Within DFT (PBEsol), NiSrS₃ (#194) (remark: doubtful: the average over energy may be far from the value at the Fermi level itself, and can even change the other way) is found to have a DOS within ~0.4 eV of EF of 0.567 states/eV per atom.
Within r²SCAN+rVV10, NbHfSeSTe₂ (#156) (1 + 1 superlattice) is found to have a DOS within ~0.4 eV of EF of 0.475 states/eV per atom, a VRH shear modulus G of 22.94 GPa, an E_VRH of 55.84 GPa, a stiffness matrix element C11 of 100.6 GPa, a stiffness matrix element C12 of 19.95 GPa and a stiffness matrix element C13 of 11.20 GPa.
Within LDA (VWN), 1T-NbTe₂ is found to have a DOS within ~0.4 eV of EF of 0.622 states/eV per atom.
Ir₂FeMo (#123) was studied in optPBE-vdW, where its DOS within ~0.4 eV of EF equals 0.904 states/eV per atom.
AlPd₂ (#140) was studied in DFT-LDA, where its DOS within ~0.4 eV of EF equals 0.373 states/eV per atom.
Within DFT (PBEsol), PtCu3 (Pm-3m) is found to have a DOS within ~0.4 eV of EF of 0.475 states/eV per atom.
Within DFT-LDA, WCrB₈ (#10) (1 + 1 superlattice) is found to have a DOS within ~0.4 eV of EF of 0.133 states/eV per atom.
Ag4InGa (Amm2) (1 + 1 superlattice) was studied in DFT (PBEsol), where its DOS within ~0.4 eV of EF equals 0.278 states/eV per atom and its Γ-point frequency of the computational cell's topmost phonon branch equals 175.2 cm^-1.
Within DFT (PBEsol), Cu₂AuS₂ (#139) is found to have a DOS within ~0.4 eV of EF of 0.196 states/eV per atom.
KCs₅As₂ (#187) was studied in DFT-LDA, where its DOS within ~0.4 eV of EF equals 0.522 states/eV per atom.
Ti3Sn (Pm-3m) was studied in r2SCAN meta-GGA, where its DOS within ~0.4 eV of EF equals 1.344 states/eV per atom.
Ni₂YSiGe (#129) (1 + 1 superlattice) was studied in DFT (PBEsol), where its DOS within ~0.4 eV of EF equals 0.531 states/eV per atom, its VRH shear modulus G equals 63.39 GPa, its E_VRH equals 166.1 GPa, its stiffness matrix element C11 equals 238.4 GPa, its stiffness matrix element C12 equals 72.03 GPa and its stiffness matrix element C13 equals 118.8 GPa.
PdAu (Pm-3m) (1 + 1 superlattice) was studied in DFT (PBEsol) (remark: doubtful: the average over energy may be far from the value at the Fermi level itself, and can even change the other way), where its DOS within ~0.4 eV of EF equals 0.836 states/eV per atom.
PbSnZr₆ (#187) (1 + 1 superlattice) was studied in optB88-vdW, where its DOS within ~0.4 eV of EF equals 1.020 states/eV per atom.
Within DFT (PBEsol), CoTaTi (#69) is found to have a DOS within ~0.4 eV of EF of 1.179 states/eV per atom.
Within r2SCAN meta-GGA, Ga₂NiCo (#123) (4 + 4 superlattice) is found to have a DOS within ~0.4 eV of EF of 0.502 states/eV per atom.
LuY (#164) (4 + 4 superlattice) was studied in DFT (PBEsol), where its DOS within ~0.4 eV of EF equals 1.560 states/eV per atom.
Within DFT (PBEsol), Mg4Y6AlZn (P2/c) (2 + 2 superlattice) is found to have a DOS within ~0.4 eV of EF of 0.922 states/eV per atom.
Ni2Pd2Si (Cmmm) (1 + 1 superlattice) was studied in DFT (PBEsol), where its DOS within ~0.4 eV of EF equals 0.771 states/eV per atom.
Within mBEEF, Fe₃Cr₃N₂ (#150) (1 + 1 superlattice) is found to have a DOS within ~0.4 eV of EF of 0.856 states/eV per atom, a spin polarization around the Fermi energy of 1.18 % and a maximum local spin moment of 2.310 μ_B.
Within DFT (PBEsol), Al₃PtCu (#10) (1 + 1 superlattice) is found to have a DOS within ~0.4 eV of EF of 0.205 states/eV per atom, a VRH shear modulus G of 76.19 GPa, an E_VRH of 193.3 GPa, a Poisson's ratio (Voigt–Reuss–Hill average) of 0.269, a longitudinal sound velocity vl (polycrystalline) of 5.716 km/s and a vt (polycrystal) of 3.214 km/s.
Within BEEF-vdW, Nb₂Hf (#63) is found to have a DOS within ~0.4 eV of EF of 1.357 states/eV per atom.
Within optB86b-vdW, IrRuTi₂ (#225) is found to have a DOS within ~0.4 eV of EF of 1.217 states/eV per atom.
Within r2SCAN meta-GGA, AuCuRh₂Ta₂ (#99) (1 + 1 superlattice) is found to have a DOS within ~0.4 eV of EF of 0.556 states/eV per atom.